Calculated properties

Crystal & Symmetry & Theory & Result \\
\hline
tetragonal Ni₃Si (trinickel silicide) & I4/mmm, tetragonal & r2SCAN meta-GGA & magnetization 0.16 T; spin polarization at the Fermi level -58 % \\
monoclinic Rb₂NaPuCl₆ & P2₁/c, monoclinic & r2SCAN+U & magnetization 0.19 T \\